Computed values

amorphous SiO2 with 4.1×10¹⁴ OH/cm², reaction O-H* + HfI4 → O-HfI3* + HI at a full inhibitor layer of (dimethylamino)trimethylsilane (bound by SiMe3(NMe2) + H* → SiC3H9* + C2H7N; 2.8 per nm²), 1.45 nm² cell, gas at 10 Pa
functional: transition-state theory on HSE06-D3(BJ)//r2SCAN+rVV10
remark: not checked against measurements; an unconfirmed saddle; one patch of a glass that a learned potential made; the slab has a lower form; with estimated vibrations
base-10 logarithm of the per-site net rate in s⁻¹ at 150 °C, assuming no competing reactions: -14.8
base-10 logarithm of the per-site net rate in s⁻¹ at 250 °C, assuming no competing reactions: -12.2
base-10 logarithm of the per-site net rate in s⁻¹ at 350 °C, assuming no competing reactions: -10.4